First-principles data

## V_O with added F near the a-HfO2/a-SiO2 interface, 0.3 Å into the amorphous HfO2 from interface 1
r²SCAN results
remark: one site in one model; a metastable level in HSE06; its depth differs with its charge; the same calculation in HSE06 missed its lab check
(+1/0) charge transition level above the VBM of amorphous HfO2: 4.03 eV

## O vacancy near the amorphous HfO2/amorphous Al2O3 interface, 4.1 Å into the amorphous HfO2 from interface 2, at a site bonded to 3 Hf
TASK results
remark: one site in one model; the glass itself may hold the carrier; a lower structure may be missing; the same calculation in HSE06 missed its lab check
(+2/+1) charge transition level above the VBM of amorphous HfO2: 4.44 eV

## O vacancy near the amorphous HfO2/amorphous In3GaZn2O8 interface, 4.4 Å into the amorphous HfO2 from interface 1, at a site bonded to 3 Hf
HSE06 results
remark: one site in one model; one charge is only metastable; the defect moves or rebonds away from this site; not converged with the cell's size; a lower structure may be missing; this method missed its lab check
(+2/0) charge transition level above the VBM of amorphous HfO2: 4.67 eV
conduction band minimum of amorphous HfO2 minus the (+2/0) charge transition level: 0.88 eV

## an O vacancy near the interface of amorphous HfO2 on monolayer WSe2, 5.0 Å into the amorphous HfO2 from interface 2, at a site bonded to 3 Hf
HSE06+D3(BJ) results
remark: one site in one model; one charge is only metastable; the defect moves or rebonds away from this site; a lower structure may be missing; this method missed its lab check
(+2/0) charge transition level above the VBM of amorphous HfO2: 4.22 eV
conduction band minimum of amorphous HfO2 minus the (+2/0) charge transition level: 1.33 eV

## O vacancy near the amorphous HfO2/amorphous InGa3Zn2O8 interface, 3.0 Å into the amorphous HfO2 from interface 2, at a site bonded to 3 Hf
HSE06 results
remark: one site in one model; one charge is only metastable; not converged with the cell's size; a lower structure may be missing; this method missed its lab check
(+2/0) charge transition level above the VBM of amorphous HfO2: 3.83 eV
conduction band minimum of amorphous HfO2 minus the (+2/0) charge transition level: 1.72 eV

## O vacancy near the amorphous HfO2/amorphous InGaZnO4 interface, 5.2 Å into the amorphous InGaZnO4 from interface 2, at a site bonded to 1 Ga + 2 In
HSE06 results
remark: one site in one model; one charge is only metastable; the glass itself may hold the carrier; includes a wider rearrangement of the stack; not converged with the cell's size; a lower structure may be missing; this method missed its lab check
(+2/0) charge transition level above the VBM of amorphous HfO2: 2.18 eV
conduction band minimum of amorphous HfO2 minus the (+2/0) charge transition level: 3.38 eV

## O vacancy near the amorphous HfO2/amorphous InGaZn4O7 interface, 3.1 Å into the amorphous HfO2 from interface 2, at a site bonded to 3 Hf + 1 Zn
HSE06 results
remark: one site in one model; one charge is only metastable; a nearby site is lower; a lower state of another sort isn't counted; not converged with the cell's size; a lower structure may be missing; this method missed its lab check
(+2/0) charge transition level above the VBM of amorphous HfO2: 3.75 eV
conduction band minimum of amorphous HfO2 minus the (+2/0) charge transition level: 1.80 eV